First-principles data

When a Zn atom (bonded to 4 O; 3.84 Å from the defect) at interstitial H (charge -1; as a hydroxyl; nearest metals Ga at 2.6 Å, In at 2.9 Å, In at 3.0 Å, Ga at 3.8 Å and Zn at 3.8 Å) in a-InGaZnO4 at a low density of 4.75 g/cm³ is calculated with HSE06 on r2SCAN geometries (remark: such values missed their lab check; a learned potential made the glass; metals trap two of the electrons, and in HSE06 such forms are almost never as stable as charge +1; the sign means little, as η is near 1), the quadrupole coupling C_Q of ⁶⁷Zn is -20.0 MHz.
We ran rev-vdW-DF2//r2SCAN+rVV10 on the reaction O-H* + SiH2(NHtBu)2 → O-SiH2(NHtBu)* + tBuNH2 (first ligand exchange) on alpha-cristobalite SiO2 (101) surface, single silanol coverage 4.9 /nm² (1.63 nm² slab cell) (remark: not checked against measurements) and found that its adsorption energy before reaction (negative if bound) is -1.09 eV, its reaction energy (from the separated reactants to the separated products) is -1.14 eV, its reaction energy (from the separated reactants to the adsorbed products, before desorption) is -1.58 eV and its desorption energy of the gaseous product is 0.44 eV.